DFT results

Calculations on 1L CuInP2Se6 (CuInP2S6 prototype) (at -2% biaxial strain, uniform polarization reversal at fixed lattice, starting with the dipole pointing up, s is the path length over all atoms) with r2SCAN+rVV10 (remark: not checked against measurements) yield an energy relative to the starting structure at path length s = 0.36 Å of 20.8 meV per 10-atom cell, an energy relative to the starting structure at path length s = 0.74 Å of 40.3 meV per 10-atom cell, an energy relative to the starting structure at path length s = 1.05 Å of 45.0 meV per 10-atom cell, an energy relative to the starting structure at path length s = 1.47 Å of 59.2 meV per 10-atom cell, an energy relative to the starting structure at path length s = 1.69 Å of 56.0 meV per 10-atom cell and an energy relative to the starting structure at path length s = 1.94 Å of 46.7 meV per 10-atom cell.